{"formula": "Mg8Pd", "sg": "I4/mmm", "xc": "r²SCAN+rVV10", "magnetic moment per atom [μB/atom]": 0.0}
{"formula": "Bi2SeS2", "sg": "R-3m, #166", "xc": "r²SCAN+rVV10", "exfoliation energy [meV/Å^2]": 17.4}
{"formula": "BaGa2As2", "sg": "P21/c, #14", "xc": "DD-RSH-CAM with spin-orbit coupling", "calculated difference between the lowest direct and fundamental band gaps (E_dir − Eg) in DD-RSH-CAM [eV]": 0.15}
{"formula": "SrCu2O2", "sg": "I41/amd", "xc": "HSE", "magnetic moment per atom [μB/atom]": 0.0}